formula & functional & remark & result \\
\hline
crystalline MoNbN$_2$ gate on a-ZrO$_2$ & r2SCAN with HSE06 band edges & a learned potential made the glass; doubtful & φ$_{Bp}$ 4.315 eV \\
Ag(001) on Ga2O3(100) (β-gallia structure) & r2SCAN+rVV10 & - & interfacial distance 2.54 angstrom \\
tetragonal BaTiO$_3$ (110) with a BaZnO$_2$ (01-12) overlayer & r2SCAN+rVV10 & - & work of separation W$_{sep}$ 2.24 J/m²; minimum atom–atom distance between film and substrate 1.92 angstrom; interface dipole -0.69 eV \\
ScAlN$_2$ (110) [wurtzite (10-10)] covered by Sc$_2$O$_3$ (110) & r2SCAN+rVV10 with HSE06 band edges & - & VBM of the film relative to the substrate -1.54 eV; CBM of the film relative to the substrate -0.07 eV \\
F-43m InAs(111)A on R-3 NiTiO3(0001) & r2SCAN+rVV10 with HSE06 band edges & - & VBM of the film relative to the substrate 2.64 eV; CBM of the film relative to the substrate -1.23 eV \\
SrNb$_6$O$_{16}$ (010) with a BaPd (111) overlayer & r2SCAN+rVV10 & this method failed a lab check: work of separation & work of separation W$_{sep}$ 1.99 J/m² \\
AlSb (110)/C$_{49}$-TiSi$_2$ interface & r2SCAN with HSE06 band edges & this method failed a lab check: a barrier's change between two contacts on one III–V crystal; this method failed a lab check: a barrier's change between two nitrides or other such compounds on Si or Ge & φ$_{Bn}$ 0.76 eV; φ$_{Bp}$ 0.81 eV \\
Au (111)/Li$_2$O (110) interface & r2SCAN+rVV10 & - & interfacial distance 2.37 angstrom \\
Re$_3$Ta gate on a-SiO$_2$ & DFT-r2SCAN & a learned potential made the glass & Φ$_m$,eff 4.251 eV; work function of the separated electrode 4.148 eV \\
Nb3Mo on amorphous ZrO2 & r2SCAN with HSE06 band edges & a learned potential made the glass; doubtful & φ$_{Bp}$ 3.967 eV \\
Ge/GaAs$_{1-x}$P$_x$ (x = 0.0625), coherently strained to (110)-oriented Ge & HSE06+SOC & - & VBM of the first layer relative to the second layer 0.601 eV; calculated bandgap of the first layer 0.716 eV; calculated bandgap of the second layer 1.350 eV \\
GaSb (100)/Mo$_5$Si$_3$ interface & DFT-r2SCAN & - & interface energy 1.67 J/m² \\
Ti$_3$AlC (100) with a Ta$_2$Ni (110) overlayer & r2SCAN+rVV10 & - & work of separation W$_{sep}$ 4.72 J/m²; minimum atom–atom distance between film and substrate 2.18 angstrom; contact potential difference -0.42 eV \\
largely disordered Pt$_3$Zr gate on a-ZrO$_2$, with 4.5 O/nm² at the interface & DFT-r2SCAN & a learned potential made the glass; this method failed its lab check & Φ$_m$,eff 4.738 eV \\
Bi$_{12}$SiO$_{20}$ (100) with a PtCoO$_2$ (0001) overlayer & r2SCAN+rVV10 & - & minimum atom–atom distance between film and substrate 1.99 angstrom \\
Ca$_2$Sn (001) covered by YPt$_3$ (100) & r2SCAN+rVV10 with HSE06 band edges & this method failed a lab check: a barrier's change between two metals on one substrate & φ$_{Bn}$ 0.52 eV; φ$_{Bp}$ -0.14 eV \\